| formula | symmetry | theory | result |
|---|---|---|---|
| ThRuIn | C2/m | DFT-r2SCAN | thorium electric field gradient (Vzz) 43.5 ×10²¹ V/m²; (Vxx − Vyy)/Vzz at the Th site 0.05; size of the Th NMR quadrupolar coupling CQ 3272 MHz; highest ν_NQR(Th) 981 MHz; ruthenium electric field gradient (Vzz) 19.9 ×10²¹ V/m²; (Vxx − Vyy)/Vzz at the Ru site 0.56 |
| Y6Au2Zn | Immm | DFT-r2SCAN | DOS at the Fermi level 0.86 per eV per atom |
| monoclinic C16H11NOS | Cc | r2SCAN+rVV10 | distance to the convex hull 219 meV per atom; cohesive energy of the solid 5.34 eV atom⁻¹; ρ_calc 1.46 g/cm3 |
| monoclinic ordered Ba3PdI1.5Cl0.5 | C2/m | r2SCAN+rVV10 | chlorine electric field gradient (Vzz) 0.91 ×10²¹ V/m²; (Vxx − Vyy)/Vzz at the Cl site 0.08; size of the Cl NMR quadrupolar coupling CQ 1.81 MHz; highest ν_NQR(Cl) 0.904 MHz |